First-principles data

Calculations on Au(C) in diamond (C) (charge +2, spin 1/2, about C3v symmetry, nucleus: Au with 7 C at 1.89 to 2.54 Å, part of the defect, 1.89 Å from the atom with the most spin) with HSE06 hybrid DFT (remark: transition-metal guests' couplings missed their lab check; the orbital term is left out, and may be large) yield a ¹⁹⁷Au principal hyperfine coupling constant of smallest magnitude of 38.7 MHz, an A(¹⁹⁷Au) principal value (second largest in magnitude) of -79.3 MHz, a largest-magnitude principal value of the ¹⁹⁷Au hyperfine tensor of -79.3 MHz and a ¹⁹⁷Au isotropic hyperfine constant, core-polarization contribution of -6.11 MHz.